Computed values

Within r2SCAN+rVV10//PBE0-D3(BJ), the gas-phase reaction Ti(CH3)2Cp2 → TiCp2 + C2H6 (remark: the same calculation in ωB97M-V missed its lab check on main-group barriers; the products need a change of spin) is found to have an enthalpy barrier at 298 K for one step of 161.5 kJ/mol.
Within r2SCAN+rVV10, Fe in place of Ti paired with a vacancy of O at the head-to-tail 90° domain wall on (101) in tetragonal PbTiO3 (charge +1, defect at (0.5, 0.5, 0.5) and (0.5, 0.5, 0) of the non-polar parent's cell, one defect per 89 Å² of wall) (remark: not checked against measurements; the periodic cell distorts the wall's potential step; uncorrected for its images' field, which can attract the wall; a lower bound) is found to have a highest overall energy barrier for domain-wall motion past the defect in the easier direction of 0.307 eV and an overall barrier to wall passage through the defect, higher-barrier direction of 0.446 eV.
Within ωB97M-V/C-PCM//B3LYP-D4, the H2O + Al(OH)2(SbH2)(H2O) reaction yielding Al(OH)3(H2O) + SbH3 in water (solutes in molecular (undissociated) form, 1 M in pure water, implicit solvation only) (remark: checked against only a few measurements) is found to have a G(products) − G(reactants) at 25 °C of -84.8 kJ/mol.
the gas-phase dissociation Al(OEt)2⁺ (rearranged) → Al(OEt)⁺ + OEt was studied in ωB97M-V//ωB97X-D3(BJ) (remark: not checked against measurements; a structure keeps a stray imaginary mode), where its ΔE of dissociation at 0 K equals 4.69 eV.
an extra Ru atom in phosphosilicate glass with one P to eight Si (charge +2, Fermi level at mid-gap, mean over cells' lowest sites) was studied in r2SCAN (remark: not checked against measurements; the glass is a bond-switching model), where its solution energy with bulk ruthenium as the reference state equals 5.60 eV and its incorporation energy relative to an isolated Ru atom equals -0.68 eV.
Within rev-vdW-DF2, Al(C2H5)2(acetylacetonate) adsorbed on Al/Co-terminated CoAl(110) (acac: acetylacetonate) (remark: the program warned about an electronic state) is found to have a zero-point energy change on adsorption (ΔZPE) of -0.06 eV, a Bader charge on the adsorbate (net) of -1.43 e, a change in work function due to adsorption of one adsorbate per 1.6 nm² of -0.51 eV and an upper end of the adsorbate's harmonic vibrational spectrum of 3024 cm^-1.
Within r2SCAN, a Ga-on-N antisite defect (Ga_N) in hexagonal GaN (spin state with total moment 0 μB for defect charge +4 and 1 μB for defect charge +3) (remark: one charge is never the lowest (negative U)) is found to have a mass-weighted atomic displacement between the relaxed +4 and +3 charge states of 2.61 amu^½ Å and a largest atomic displacement between the +4 and +3 charge states of 0.16 Å.
Within r2SCAN+rVV10, the reaction O-GaEt2* + H2O → O-GaEt(OH)* + C2H6 (co-reactant's ligand exchange; following O-H* + GaEt3 → O-GaEt2* + C2H6; the grafted Ga is bonded to one O and one OH of the surface) on OH-terminated β-Ga2O3(010) with 5.8 terminal OH/nm² plus 5.8 bridging OH/nm² (cell cross-section 1.37 nm² parallel to the surface) (remark: this method missed its lab check on barriers; a higher saddle may lie on the way; a lower path may exist; the barrier may be largely the molecule's release from another site) is found to have an activation energy from the adsorbed state of 1.39 eV, a TS energy vs. separated reactants of 0.46 eV and a reverse barrier height with respect to the products in their adsorbed state of 1.84 eV.